First-principles data

With r2SCAN+U, we obtain for FeAu2InO6 (space group #15) a K/μ of 3.63, a longitudinal acoustic velocity of 5.08 km/s, a transverse wave speed c_T of 2.28 km/s, a mean acoustic wave velocity of 2.57 km/s, a T_Debye of 334 K and a minimum lattice thermal conductivity of 1.0 W m-1 K-1.
With r²SCAN, we obtain for WO3 (tungsten(VI) oxide) (space group #113) a theoretical rate of change of the minimum vertical gap with the natural logarithm of volume of 1.98 eV and a bulk modulus under hydrostatic loading of 133 GPa. In experiments on WO3 (P21/c), the bulk modulus is 27 GPa.
With r²SCAN, we obtain for Ba2PdCu (space group #11) a free-carrier plasma frequency of 3.38 eV, a √⟨v_F²⟩ of 4.62 ×10⁵ m/s, a λ × ρ_0 of 21.1 ×10⁻¹⁶ Ω m², a minimum plasma frequency of 2.84 eV, a highest plasma frequency ω_p in any direction of 3.89 eV and a product of bulk resistivity and mean free path (ρ_0λ) along the optimal axis of 17.1 ×10⁻¹⁶ Ω m².
Calculations on Rb4Nb2Si8O23 (space group #2) with r²SCAN yield a density-of-states mass of conduction electrons of 14 m_e, a N_C (300 K) of 1.4e+21 cm^-3, an energy separation to the next conduction band of 0.00 eV, an effective mass of holes of 17 m_e, a m_dh* of 8.8 m_e and a 300 K effective density of valence-band states N_V of 6.5e+20 cm^-3.